Calculated properties

Q: What does r2SCAN give for AlBC in P-6m2?
A: The volume-normalized absorption cross section of a small nanosphere in water (400–700 nm) is 8.2 μm²/μm³ and the volume-normalized absorption cross section of a small nanosphere in water (700–1350 nm) is 2.0 μm²/μm³.

Q: What does r2SCAN give for WRh2Pt4 in C2/m, no. 12?
A: The volume-normalized absorption cross section of a small nanosphere in water (400–700 nm) is 7.7 μm²/μm³ and the volume-normalized absorption cross section of a small nanosphere in water (700–1350 nm) is 2.4 μm²/μm³.

Q: What does r2SCAN give for ScRuRhAl in Pmmm, no. 47?
A: The volume-normalized absorption cross section of a small nanosphere in water (400–700 nm) is 14 μm²/μm³ and the volume-normalized absorption cross section of a small nanosphere in water (700–1350 nm) is 9.5 μm²/μm³.

Q: What does r2SCAN give for MgZrSb in I4/mmm, no. 139?
A: The volume-normalized absorption cross section of a small nanosphere in water (400–700 nm) is 13 μm²/μm³ and the volume-normalized absorption cross section of a small nanosphere in water (700–1350 nm) is 8.4 μm²/μm³.

Task: estimate the r2SCAN result for Sc3Zn2Al in P4/mmm, no. 123.
Answer: volume-normalized absorption cross section of a small nanosphere in water (400–700 nm) 16 μm²/μm³ and volume-normalized absorption cross section of a small nanosphere in water (700–1350 nm) 4.2 μm²/μm³

Task: estimate the r2SCAN result for Zr2PtAl in Amm2, no. 38.
Answer: volume-normalized absorption cross section of a small nanosphere in water (400–700 nm) 16 μm²/μm³ and volume-normalized absorption cross section of a small nanosphere in water (700–1350 nm) 4.9 μm²/μm³

Task: estimate the r2SCAN result for SrCaAg in C2/m, no. 12.
Answer: volume-normalized absorption cross section of a small nanosphere in water (400–700 nm) 59 μm²/μm³ and volume-normalized absorption cross section of a small nanosphere in water (700–1350 nm) 6.0 μm²/μm³

Q: What does r2SCAN give for Ba2Pd6GaB in R-3m, no. 166?
A: The volume-normalized absorption cross section of a small nanosphere in water (400–700 nm) is 19 μm²/μm³ and the volume-normalized absorption cross section of a small nanosphere in water (700–1350 nm) is 7.2 μm²/μm³.

Task: estimate the r2SCAN result for Rh2Cu3Zn3 in Pmmm.
Answer: volume-normalized absorption cross section of a small nanosphere in water (400–700 nm) 15 μm²/μm³ and volume-normalized absorption cross section of a small nanosphere in water (700–1350 nm) 5.3 μm²/μm³

Q: What does r2SCAN give for SrNi4Ge6 in I-42m, no. 121?
A: The volume-normalized absorption cross section of a small nanosphere in water (400–700 nm) is 12 μm²/μm³ and the volume-normalized absorption cross section of a small nanosphere in water (700–1350 nm) is 5.4 μm²/μm³.

Task: estimate the r2SCAN result for NdRu2Ge2 in I4/mmm.
Answer: volume-normalized absorption cross section of a small nanosphere in water (400–700 nm) 17 μm²/μm³ and volume-normalized absorption cross section of a small nanosphere in water (700–1350 nm) 7.8 μm²/μm³

Task: estimate the r2SCAN+rVV10 result for AgBi2SbTe4 in P2/m, no. 10.
Answer: volume-normalized absorption cross section of a small nanosphere in water (400–700 nm) 8.6 μm²/μm³ and volume-normalized absorption cross section of a small nanosphere in water (700–1350 nm) 3.9 μm²/μm³

Q: What does r2SCAN give for YPt2Zn5 in Immm, no. 71?
A: The volume-normalized absorption cross section of a small nanosphere in water (400–700 nm) is 20 μm²/μm³ and the volume-normalized absorption cross section of a small nanosphere in water (700–1350 nm) is 3.4 μm²/μm³.

Task: estimate the r2SCAN+rVV10 result for K3La2ThS6 in C2/m.
Answer: volume-normalized absorption cross section of a small nanosphere in water (400–700 nm) 2.0 μm²/μm³ and volume-normalized absorption cross section of a small nanosphere in water (700–1350 nm) 3.4 μm²/μm³

Q: What does r2SCAN give for YCo2GeP in I4mm, no. 107?
A: The volume-normalized absorption cross section of a small nanosphere in water (400–700 nm) is 16 μm²/μm³ and the volume-normalized absorption cross section of a small nanosphere in water (700–1350 nm) is 9.0 μm²/μm³.

Task: estimate the r2SCAN result for Fe2CrAl in P4/mmm, no. 123.
Answer: volume-normalized absorption cross section of a small nanosphere in water (400–700 nm) 11 μm²/μm³ and volume-normalized absorption cross section of a small nanosphere in water (700–1350 nm) 4.3 μm²/μm³

Q: What does r2SCAN give for LaPdAlN in P4/nmm, no. 129?
A: The volume-normalized absorption cross section of a small nanosphere in water (400–700 nm) is 21 μm²/μm³ and the volume-normalized absorption cross section of a small nanosphere in water (700–1350 nm) is 15 μm²/μm³.

Task: estimate the r2SCAN result for Zr6IrIn2 in P-62m, no. 189.
Answer: volume-normalized absorption cross section of a small nanosphere in water (400–700 nm) 15 μm²/μm³ and volume-normalized absorption cross section of a small nanosphere in water (700–1350 nm) 5.6 μm²/μm³

Task: estimate the r2SCAN result for CuIrS4 in P21/c.
Answer: volume-normalized absorption cross section of a small nanosphere in water (400–700 nm) 12 μm²/μm³ and volume-normalized absorption cross section of a small nanosphere in water (700–1350 nm) 3.9 μm²/μm³

Q: What does r2SCAN give for LaAgZn3 in Cmcm, no. 63?
A: The volume-normalized absorption cross section of a small nanosphere in water (400–700 nm) is 26 μm²/μm³ and the volume-normalized absorption cross section of a small nanosphere in water (700–1350 nm) is 4.6 μm²/μm³.

Q: What does r2SCAN give for PdPtCuIn in Pmmm, no. 47?
A: The volume-normalized absorption cross section of a small nanosphere in water (400–700 nm) is 19 μm²/μm³ and the volume-normalized absorption cross section of a small nanosphere in water (700–1350 nm) is 4.6 μm²/μm³.

Task: estimate the r2SCAN result for MoNi in Cmcm, no. 63.
Answer: volume-normalized absorption cross section of a small nanosphere in water (400–700 nm) 7.5 μm²/μm³ and volume-normalized absorption cross section of a small nanosphere in water (700–1350 nm) 3.3 μm²/μm³

Q: What does r2SCAN give for Ba3PdAg in Cmcm, no. 63?
A: The volume-normalized absorption cross section of a small nanosphere in water (400–700 nm) is 34 μm²/μm³ and the volume-normalized absorption cross section of a small nanosphere in water (700–1350 nm) is 9.5 μm²/μm³.

Q: What does r2SCAN give for Nb4Ru4Ir in I4/mmm, no. 139?
A: The volume-normalized absorption cross section of a small nanosphere in water (400–700 nm) is 7.9 μm²/μm³ and the volume-normalized absorption cross section of a small nanosphere in water (700–1350 nm) is 3.1 μm²/μm³.